Computed values

| Compound | Symmetry | Case | Functional | Result |
|---|---|---|---|---|
| SrRhAuGa2 | Cmme, #67 | - | HSEsol | near-Fermi-level density of states (DOS, window half-width ≈ 0.4 eV) 0.311 states/eV per atom |
| SnGe4Se3Te2 | P1, #1 | neutral point defect Se(Ge) (site 1 of 4), 30-atom cell, from the pure elements | PET-OMat-S (machine-learned potential) | ΔEf 1.11 eV |